Formula & Space group & Theory & Computed energy gap [eV] \\
\hline
tetragonal Ca$_{2}$CuAlO$_{3}$S & P4/nmm, No. 129 & an optimally tuned hybrid with spin-orbit coupling & 3.82 \\